Simulation summary

Sc at the Σ17 [001] (530) STGB in Mo (bcc), dopant on Mo site, 3.46 dopant atoms/nm²; r2SCAN meta-GGA; shortest Sc-Mo distance: 2.80 Å; shortest Sc-Sc distance: 3.15 Å; Bader charge of the Sc solute: 1.42 e; expansion normal to the boundary, relative to the clean one: 0.17 Å